Calculated properties

MACE-MPA-0+D3(BJ) (machine-learned potential) run on BeCdZn4S2TeSe3 (P1) finished: formation energy = -0.66 eV/atom
GGA-PBEsol run on AgCd2InS4 (I-42m) finished: formation energy = -0.54 eV/atom
r²SCAN run on Cs2SrMnI5Br (I4mm) finished: formation energy = -1.75 eV/atom
GGA-PBEsol run on CdHgZn3Se5 (R3m) finished: formation energy = -0.53 eV/atom
GGA-PBEsol run on Hf4BN3 (Pm-3m) finished: formation energy = -1.70 eV/atom
r²SCAN run on ordered Al0.5In0.5P (Cm) finished: formation energy = -0.54 eV/atom
TM run on SrCu3O4 (Cmmm) (remark: doubtful: it includes the strain energy of another functional's geometry) finished: formation energy = -1.14 eV/atom
HSE06 run on TiWAlC (P-3m1) finished: formation energy = -0.46 eV/atom
PET-MAD-S 1.6 (machine-learned potential) run on Pt2AgSn (Fm-3m) finished: formation energy = -0.25 eV/atom
r²SCAN run on RhRu2Al3 (P4/mmm) finished: formation energy = -0.89 eV/atom
vdW-DF-cx run on ordered Ga0.5In0.5Se (R3m) finished: formation energy = -0.46 eV/atom
r²SCAN run on RbNS3 (R3m) finished: formation energy = -0.07 eV/atom